CCSD(T)//PBE0-D3(BJ) predicts that the gas-phase reaction GeCl4 + H2S → GeCl3(SH) + HCl (remark: not checked against measurements) has a reaction enthalpy at 298 K of 13.1 kJ/mol. PW6B95-D3(BJ)//ωB97X-D3(BJ) predicts that the gas-phase ligand exchange CuCl + BH3 → CuH + BH2Cl (remark: not checked against measurements) has a reaction enthalpy at 298 K of 17.4 kJ/mol. ωB97M(2)//PBE0-D3(BJ) gives the gas-phase reaction Mo(CH2CHCH2)4 → Mo(CH2CHCH2)2(CH2CHCH) + CH3CHCH2 (remark: not checked against measurements) a reaction enthalpy at 298 K of 173.0 kJ/mol. ωB97M(2)//PBE0-D3(BJ) predicts that the gas-phase reaction cyclo[C(CH3)CH2CH2CH2CH] → MeCpH + H2 (MeCpH: 1-methylcyclopentadiene) (remark: not checked against measurements) has a reaction enthalpy at 298 K of 107.7 kJ/mol. ωB97M-V//PBE0-D3(BJ) in PySCF predicts that the gas-phase reaction CH3N(CH3)CH2CHNCH3 → HN(CH3)2 + CH2CHNCH2 (remark: not checked against measurements) has a reaction enthalpy at 298 K of 85.2 kJ/mol. PBE0-D3(BJ)//ωB97X-D3(BJ) gives the gas-phase ligand exchange SiHCl3 + Al(N(CH3)2)3 → SiHCl2N(CH3)2 + Al(N(CH3)2)2Cl (remark: not checked against measurements) a reaction enthalpy at 298 K of -67.2 kJ/mol. r2SCAN-D4//PBE0-D3(BJ) gives the gas-phase reaction Al(CH3CH(CH3)O)I2 → Al(CH3CHO)I2 + CH3 (remark: not checked against measurements) a reaction enthalpy at 298 K of 326.6 kJ/mol. ωB97M-V//ωB97X-D3(BJ) gives the gas-phase abstraction reaction of ScCl3 with CH3 to give ScCl2 and CH3Cl (remark: this method missed its lab check on transition metals' reaction enthalpies) a reaction enthalpy at 298 K of 131.6 kJ/mol, a Gibbs energy of reaction at 100 °C and 1 bar of 133.0 kJ/mol, a Gibbs energy of reaction at 200 °C and 1 bar of 133.9 kJ/mol, a Gibbs energy of reaction at 300 °C and 1 bar of 135.0 kJ/mol and a Gibbs energy of reaction at 400 °C and 1 bar of 136.3 kJ/mol.